First-principles data

Crystal  Symmetry  System  Theory  Remark  Result
NaScSi2O6  C2/c, No. 15  temperature: 300, mass of: Sc, mass: 91.2  Boltzmann equation in PET-MAD, on a structure that the potential relaxed and DFT didn't, with Sc's mass set to 91.2  -  share of the lattice thermal conductivity that is tunnelling between modes at 300 K by the Boltzmann equation in a learned potential, with one element's mass changed 9.51 %; share of the heat-carrying phonons' scattering that is by four-phonon collisions at 300 K by the Boltzmann equation in a learned potential, with one element's mass changed 6.7 %; free path beyond which half of the heat is carried at 300 K by the Boltzmann equation in a learned potential, with one element's mass changed 19.5 nm; lattice thermal conductivity along a at 300 K by the Boltzmann equation in a learned potential, with one element's mass changed 4.11 W/(m K); lattice thermal conductivity along b at 300 K by the Boltzmann equation in a learned potential, with one element's mass changed 4.20 W/(m K); lattice thermal conductivity along c at 300 K by the Boltzmann equation in a learned potential, with one element's mass changed 6.88 W/(m K)
Ti2GeC MAX phase  P63/mmc, No. 194  spin-orbit: if heavy  linear response in r2SCAN  -  electron-phonon coupling λ 0.36
FeGa2Al6  P-62m, No. 189  -  r2SCAN+rVV10  -  computed band gap 0.00 eV
half-Heusler MgPdSb  -  -  DFT (PBEsol)  -  volume 20.5 Å³/atom
Nd2MnPdO6  P21/c, No. 14  -  r2SCAN+U  4f levels left out  computed band gap 0.56 eV
CaGe2O5  P-1, No. 2  -  DD-RSH-CAM with spin-orbit coupling  -  computed band gap 6.35 eV
Ti3SnO8  P2, No. 3  -  DFT (r2SCAN)  -  lattice thermal conductivity along a at 300 K by the Boltzmann equation in r2SCAN 8.16 W/(m K); lattice thermal conductivity along b at 300 K by the Boltzmann equation in r2SCAN 5.64 W/(m K); lattice thermal conductivity along c at 300 K by the Boltzmann equation in r2SCAN 9.50 W/(m K); free path beyond which half of the heat is carried at 300 K by the Boltzmann equation in r2SCAN 39.5 nm; mean lattice thermal conductivity with one isotope of each element at 300 K by the Boltzmann equation in r2SCAN 7.83 W/(m K); share of the heat-carrying phonons' scattering that is by four-phonon collisions at 300 K by the Boltzmann equation in r2SCAN 4.5 %
(10-14) calcite-type aluminum orthoborate surface  R-3c, No. 167  -  DFT (r2SCAN)  -  surface energy 1.06 J/m2
cobalt monohydride  Fm-3m, No. 225  -  r2SCAN+DMFT at 600 K with a fixed double counting, paramagnetic, from the conductivity under 0.5 eV  -  plasma energy of the conductivity under 0.5 eV by DMFT 4.52 eV
NaSmS2  R-3m, No. 166  -  HSEsol  -  volume 23.1 Å³/atom
RbNbS3  Cmc21, No. 36  -  Meep, on r2SCAN with the gap of HSE06  -  wire-grid extinction ratio at 365 nm 12.4 dB; wire-grid transmittance at 365 nm 76 %
wurtzite AlN  P63mc  -  DFT (r2SCAN)  -  lattice thermal conductivity in its best direction at 300 K by the Boltzmann equation in r2SCAN 349.62 W/(m K); rise in the lattice thermal conductivity in r2SCAN at 300 K with one isotope of each element 0.1 %
Ba3(BO3)P  P63/mmc, No. 194  -  AMSET without the carriers' screening of phonons (r2SCAN's bands fitted to HSE06's, with spin-orbit coupling)  -  share of polar phonons in the pure crystal's scattering of holes at 900 K 96 %; ratio of the best axis's peak power factor with holes at 900 K by AMSET to the worst axis's at that doping 15.7; peak power factor with holes at 900 K by AMSET along the best axis 12.3 μW/(cm K²); conductivity with 10¹⁹ holes per cm³ at 900 K by AMSET 4 S/cm; mobility with 10¹⁹ holes per cm³ at 900 K by AMSET 2 cm²/(V s)
Sb2SeS2  R-3m, No. 166  -  strained cells' levels (r2SCAN, without spin-orbit coupling)  -  electrons' deformation potential 4.8 eV
Cu3TaTeS3  R3m, No. 160  -  r2SCAN+rVV10 with independent particles and HSE06's gap, where absorption reaches 1 per μm  by direct transitions alone, 0.62 eV above the indirect gap  photon energy at which absorption reaches 1 per μm 3.01 eV
YMg2Cr3S8  R-3m, No. 166  -  DFT (r2SCAN)  without scattering by spins  lattice thermal conductivity along a at 300 K by the Boltzmann equation in r2SCAN 11.24 W/(m K); lattice thermal conductivity along b at 300 K by the Boltzmann equation in r2SCAN 11.24 W/(m K); lattice thermal conductivity along c at 300 K by the Boltzmann equation in r2SCAN 12.29 W/(m K); mean lattice thermal conductivity with one isotope of each element at 300 K by the Boltzmann equation in r2SCAN 11.73 W/(m K); lattice thermal conductivity in its best direction at 300 K by the Boltzmann equation in r2SCAN 12.29 W/(m K)
Pb3SnTe4  R-3m, No. 166  temperature: 600, bands: hse06, carriers: holes, doping: 19  phonons at Γ and the response to a field (r2SCAN+rVV10)  -  static permittivity, as AMSET was given it 547.3; polar phonon's effective energy 15 meV
Zn2GeS4  I-42m, No. 121  -  r2SCAN+rVV10  -  shear modulus 28 GPa; Young's modulus 71 GPa
Hg2CdTe3  Imm2  -  HSE06+D3  -  formation energy -0.28 eV/atom
Ni2Mn3O8  R-3m, No. 166  -  r2SCAN+U  -  formation energy -1.63 eV/atom
ZrPtSn  F-43m  -  r2SCAN+rVV10  -  shear modulus 72 GPa; Young's modulus 186 GPa
(211) Cu2BeSiTe4 surface  I-42m, No. 121  -  r2SCAN+rVV10  -  surface energy 0.55 J/m2
RhPd3Sb8  P2/m, No. 10  -  DFT (r2SCAN)  -  plasma energy in r2SCAN 3.66 eV; resistivity at 300 K of a square wire 8 nm wide in r2SCAN 33.8 μΩ cm; phonon-limited resistivity at 77 K by Ziman's formula in r2SCAN 4.07 μΩ cm; Drude lifetime of the electrons at 300 K in r2SCAN 16.5 fs; rise of the phonon-limited resistivity with temperature at 300 K in r2SCAN 0.352 % per K; ratio of the highest to the lowest resistivity by direction in r2SCAN 1.86
Ca4Sb2O9  P-3c1, No. 165  -  hybrid DFT (HSE06)  -  computed least direct gap 5.03 eV; computed band gap with spin-orbit coupling 4.95 eV; density 4.46 g/cm³; energy above competing phases 7 meV/atom